DFT results

trigonal Sc5PbB8Bi (P3m1, trigonal) by r2SCAN+rVV10 → ρ_calc 6.04 g/cm³, E_compound − E_competing phases 100 meV/atom, atomisation energy per atom 5.89 eV atom⁻¹, density of states at the Fermi level 0.42 per eV per atom
MgTa2O6 (P-31m) by DD-RSH-CAM with spin-orbit coupling → offset of the lowest direct gap above the band gap calculated with DD-RSH-CAM 0.27 eV
tetragonal AgScHfSe4 (P4122, tetragonal) by HSE06 → atomic volume 25.3 Å³/atom
tetragonal Sc4Bi2O (I4/mmm, tetragonal) by r2SCAN+rVV10 → ΔH_f -1.39 eV atom⁻¹
cubic Ag2As2O7 (Fd-3m, cubic) by r2SCAN → K_0 202 GPa
triclinic SrMo2(PO4)3 (P-1, triclinic) by r2SCAN+U → maximum local magnetic moment 1.77 Bohr magnetons, saturation magnetisation μ_0M_s 0.00 T, E(lowest non-FM order) − E(FM) -5 meV per magnetic atom
Mg4NbRh4Ga (Amm2) by r2SCAN → ρ_calc 7.14 g/cm³, E_compound − E_competing phases 29 meV/atom, atomisation energy per atom 4.34 eV atom⁻¹, density of states at the Fermi level 0.40 per eV per atom
tetragonal CaCu2O4(211) surface (I41/a, tetragonal) by r2SCAN → surface energy 1.39 J m⁻²
orthorhombic ZnBeScAlO5 (Pbam, orthorhombic) by TASK → calculated VBM–CBM gap 4.65 eV
Sc7GeN7 (P4/mmm), (001) surface by r2SCAN → surface energy 0.01 J m⁻²
tetragonal Cu2NiAl(221) surface (P4/mmm, tetragonal), non-spin-polarized by r2SCAN → work function 4.63 eV
rhombohedral Sc2HgB3(0001) surface (R-3m, rhombohedral) by r2SCAN → work function 4.27 eV